{"formula": "monoclinic ZrO2", "sg": "P21/c", "case": "Nb on Zr's site next to interstitial F, charge +1, spin 1/2, about C1 symmetry, nucleus: Zr with 7 O at 2.05 to 2.28 Å, 3.03 Å from the atom with the most spin", "xc": "r2SCAN on HSE06 geometries", "remark": "a lower, rearranged state exists; the isotropic part lacks core polarization; in a test radical the isotropic part was over 25% off the all-electron value", "anisotropic component (A∥ − A_iso)/2 of the ⁹¹Zr hyperfine tensor [MHz]": 0.18}